Computed values

## atomic H adsorbed on Ru(0001) precovered with 1.3 C6H6 per nm², 1.59 nm² cell
rev-vdW-DF2 results
minimum bond length from adsorbed-species hydrogen to surface ruthenium: 1.89 angstrom